* HfCdGa2 (P4/mmm, No. 123), lattice fixed to that of HfZnGa2: MACE-MPA-0 (machine-learned potential) compression modulus 193 GPa
* FePtPdNi (P2/m): EAM (force field) lowest zone-centre optic mode frequency (negative when imaginary) 68.02 cm⁻¹
* PdNiPtSi2 (Pmc2_1, No. 26), +2.4% (100) biaxial strain, out-of-plane dimension fixed: r²SCAN mean nearest-neighbor separation 2.416 Å, shortest Si nearest-neighbour distance 2.382 Å, distance from Si to its farthest first-shell neighbor 3.110 Å
* SnPb2Si13 (P-42m, No. 111), under biaxial strain of +1.2% in the (001) plane: M06-SX calculated energy gap 0.21 eV
* HfZr3SiO10 (R3m, No. 160): r²SCAN (remark: doubtful) effective mass of electrons 1.82 m_e
* Cu5PO4Te (P4/nmm): HSE V/N 13.6 Å3/atom
* SrP (P6_3/mmc, No. 194), optimized from the NiAs prototype: PET-OMAD-S (machine-learned potential) E_f -0.59 eV atom⁻¹
* GeSn2S3Se3 (R3, No. 146): HSE (remark: doubtful: it includes the strain energy of another functional's geometry) E_f -0.29 eV atom⁻¹
* AgNiIn2 (P3m1, No. 156), at 12 GPa: PET-OMAD-S (machine-learned potential) V/N 16.5 Å3/atom
* CuIn4GaO8 (F-43m): r²SCAN (remark: doubtful: the average over energy may be far from the value at the Fermi level itself, and can even change the other way) DOS within ~0.4 eV of EF 0.342 states/eV per atom, spin polarization ratio near the Fermi energy -56.24 %
* InAl3NAs3 (Pmm2): BEEF-vdW V/N 20.7 Å3/atom
* CeSn (P6_3/mmc, No. 194): HSE E_f -0.37 eV atom⁻¹
* CrCo2PtN (P4/mmm, No. 123): DFT-LDA (remark: doubtful) E_MAE (easy axis > 0) 0.315 meV/atom, volumetric magnetocrystalline anisotropy Kmc (positive for easy axis, negative for easy plane) 4.896 MJ/m³, orbital moment m_orb of the most strongly magnetic element 0.005 μ_B
* SrCrFeP2 (I-4m2): HSE (remark: doubtful) stiffness matrix element C44 32.04 GPa, Poisson's ratio (Voigt–Reuss–Hill average) 0.149, polycrystalline P-wave velocity 4.609 km/s, transverse elastic wave velocity in the polycrystal 2.959 km/s, Debye temperature derived from elastic moduli 368.1 K
* MnIrCoSn (F-43m, No. 216): SOGGA E_f -0.16 eV atom⁻¹
* TaW3Cu2 (Cmmm, No. 65), uniaxially strained by +3% along [010], zero transverse strain: HSE DOS within ~0.2 eV of EF 0.595 states/eV per atom, E_strain 15.06 meV/atom, σ (uniaxial, tension positive) 10.40 GPa
* AgAlTiSe4 (I-4, No. 82): PET-OMAD-S (machine-learned potential) lowest zone-centre optic mode frequency (negative when imaginary) 38.56 cm⁻¹
* ZnHg2S2Se (C2, No. 5): rev-vdW-DF2 V/N 23.0 Å3/atom
* LiCuBi2Se4 (P2/m, No. 10): PET-OMat-S (machine-learned potential) E_f -0.44 eV atom⁻¹
* Co2Pd7 (P-31m, No. 162): PBEsol+DMFT maximum long-time d-shell magnetic moment in the paramagnetic phase 1.910 μ_B, largest instantaneous d-electron local moment 2.017 μ_B
* Mn2S3 (manganese(III) sulfide) (R-3c, No. 167), at 6 GPa: MACE-MPA-0 (machine-learned potential) V/N 14.2 Å3/atom
* Bi2TeO6 (Cmce), at 3 GPa: r²SCAN V/N 13.1 Å3/atom
* AgCu3Zn4 (P4/mmm), +1.5% uniaxial strain along [001]: r²SCAN DOS within ~0.2 eV of EF 0.244 states/eV per atom
* Rb2SBr4 (I4/mmm), +1.5% shear strain between [100] and [001]: GGA-PBEsol calculated minimum direct band gap 1.886 eV